Simulation summary

hybrid DFT (HSE06) run on CuZnTe2 (space group P3m1), (11-20) surface, 6.2 Å film finished: D(E) averaged from about 0.2 eV below to about 0.2 eV above E_F = 0.398 states/eV per atom
DFT (LDA) run on rhombohedral ZnAg2Sr (space group R3m), (11-20) slab, t_film = 6.8 Å (remark: doubtful: the cells may differ in a second way, such as a distortion that only some of them made, so their differences needn't come from the stated change) finished: D(E) averaged from about 0.2 eV below to about 0.2 eV above E_F = 0.491 states/eV per atom
WC run on YScCS (space group R3m) finished: D(E) averaged from about 0.2 eV below to about 0.2 eV above E_F = 0.066 states/eV per atom
DFT (LDA) run on YZr2N3 (space group I4/mmm), (001) surface, 7.0 Å film finished: D(E) averaged from about 0.2 eV below to about 0.2 eV above E_F = 0.231 states/eV per atom
mBEEF run on tetragonal CuSr2 (space group I4/mmm), (1 0 1) slab, t_film = 11.0 Å finished: D(E) averaged from about 0.2 eV below to about 0.2 eV above E_F = 0.827 states/eV per atom
TM run on hexagonal Ag2LaMg (space group P6_3/mmc), (10-10) slab, t_film = 4.2 Å finished: D(E) averaged from about 0.2 eV below to about 0.2 eV above E_F = 0.933 states/eV per atom
hybrid DFT (HSE06) run on trigonal Ga2Pt2CaBa (space group P-3m1), (11-20) slab, t_film = 6.6 Å (remark: doubtful) finished: D(E) averaged from about 0.2 eV below to about 0.2 eV above E_F = 0.401 states/eV per atom
DFT-PBEsol run on CoNiCu2 (space group R-3m), (11-20) surface, 4.9 Å film finished: D(E) averaged from about 0.2 eV below to about 0.2 eV above E_F = 1.051 states/eV per atom, spin polarization near the Fermi level = -61.67 %, largest atomic spin magnetic moment = 1.870 μB